Computed values

| Crystal | Space group | System | Functional | Remark | Activation energy for Ti-vacancy-mediated diffusion at equilibrium under Ti-rich conditions, referenced to the most stable site [eV] | Equilibrium activation energy Q for diffusion via Si vacancies in the Ti-rich limit, measured from its lowest-energy site [eV] | Equilibrium activation energy Q for diffusion via Ti vacancies in the Si-rich limit, measured from its lowest-energy site [eV] | Activation energy for Si-vacancy-mediated diffusion at equilibrium under Si-rich conditions, referenced to the most stable site [eV] |
|---|---|---|---|---|---|---|---|---|
| TiSi2 | Fddd | dissolved Ir, rich limits set by the pure elements or spontaneous vacancies, ignoring other compounds | RPBE on r²SCAN geometries | the same calculation in r2SCAN missed its lab check; this route is in doubt | 7.80 | 1.68 | 5.64 | 4.17 |